Formula, System, Theory, Remark, Defect-induced shift of the same atom's O K-edge onset [eV], Shift in the center of gravity of the O K-edge absorption relative to the same atom without the defect [eV]
amorphous InGaZnO4, "O atom (neighbours Ga at 1.85 Å (which has 4 O), Zn at 1.89 Å (3 O), Zn at 1.98 Å (4 O); 3.93 Å from the defect) at an O vacancy (charge +2; the missing O was bonded to 2 Ga and 1 Zn; nearest metals Zn at 1.8 Å, Ga at 2.2 Å, Ga at 2.3 Å, Zn at 2.9 Å and Zn at 3.4 Å)", LAK with a full core hole on r2SCAN geometries, such values missed their lab check; a learned potential made the glass, 0.40, 0.25